Computed values

## single Mg atom on free-standing graphene with a double vacancy in its 555-777 reconstruction
HSE06+rVV10 on r2SCAN+rVV10 geometries results
remark: not checked against measurements
permeation barrier across the sheet, referenced to the landing site: 5.73 eV

## CH3C(a) → CH3(a) + C(a), RuAl(100), Al termination
harmonic transition-state theory on r2SCAN+rVV10//rev-vdW-DF2 results
remark: the same calculation in rev-vdW-DF2 missed its lab check on barriers
200 °C forward rate constant, log10(k/s⁻¹): 0.2
300 °C forward rate constant, log10(k/s⁻¹): 2.6
400 °C forward rate constant, log10(k/s⁻¹): 4.3
log10 k_b (s⁻¹ per site, unit coverages) at 300 °C: 1.3

## Sr-doped m-ZrO2 (P21/c), 3.12 cat% Sr, with 1.56% compensating O vacancies, epitaxial constraint: polar phase (111), biaxial strain +2%, orientation of lowest energy for this phase, 1 SQS, Zr31SrO63
DFT-LDA results
remark: not checked against measurements
average low-frequency dielectric constant at constant strain: 20.7
static ε_zz at fixed strain, z along the film normal, the long axis at about 55° and the twofold axis at about 55° to z, and z within the obtuse angle: 21.5
mean electronic dielectric constant: 5.40
minimum principal value of the static relative permittivity tensor at fixed strain: 17.9
intermediate principal value of the clamped static dielectric tensor: 21.7
largest eigenvalue of the static dielectric tensor at fixed strain: 22.6

## elementary step CHCO* + * → CHC* + O* on Ni(111)
rev-vdW-DF2 results
remark: not checked against measurements
reaction energy E_rxn, non-interacting separate adsorbates: -0.09 eV